DFT results

compound, space group, method, net magnetization [μ_B/atom]
Fe3Al2B2, "Cmmm, No. 65", r2SCAN meta-GGA, 0.0